Br₄Li₂V [Cmmm] | r2SCAN+U+rVV10 | V/N: 22.7 Å3/atom
CrRh [P4/mmm] | DFT (PBE) | ρ: 9.69 g/cm^3 | signed distance to the hull of all other phases (positive above): 10 meV per atom | cohesive energy: 5.00 eV per atom | DOS at the Fermi level: 1.40 per eV per atom